{"formula": "BaSrSeS", "sg": "R3m", "xc": "a calculation of effective masses (r²SCAN on HSE06's structure, without spin-orbit coupling)", "hole mass in the lightest direction [mₑ]": 0.98, "hole mass in the heaviest direction [mₑ]": 0.99, "holes' distance to the next band at their edge [eV]": 0.00, "least vertical distance from the electrons' band to the next, near its edge, in r2SCAN [eV]": 2.68, "holes' least distance to the next band, among the states near their edge [eV]": 0.00, "distance from the electrons' edge to the other spin's [eV]": 0.00}
{"formula": "Mg2ZnAs2", "sg": "P3m1", "xc": "a calculation of effective masses (r²SCAN on HSE06's structure, without spin-orbit coupling)", "hole mass in the lightest direction [mₑ]": 0.15, "hole mass in the heaviest direction [mₑ]": 1.35, "holes' distance to the next band at their edge [eV]": 0.15, "electrons' least distance to the next band, among the states near their edge [eV]": 1.10, "holes' least distance to the next band, among the states near their edge [eV]": 0.06, "distance from the electrons' edge to the other spin's [eV]": 0.00}